First-principles data

According to DFT-r2SCAN, He trapped at a vacancy in Ta in Im-3m (He next to 14 Ta) has a He Bader charge of -0.13 e and a volume of the He atom's Bader basin of 5.9 Å3.
At the r2SCAN+rVV10 level, one He atom in As$_{2}$Se$_{3}$ in the amorphous state (at the transition state in the bottleneck of one simulation cell, centered 2.15 Å from the nearest atom of the unperturbed glass, shortest contact He···Se 2.62 Å) (remark: a learned potential made the glass; the top is approximate, as no saddle converged) shows a net Bader charge of the helium atom of -0.04 e, a greatest distance moved by any atom of the glass of 0.54 Å and a glass strain energy of 0.14 eV.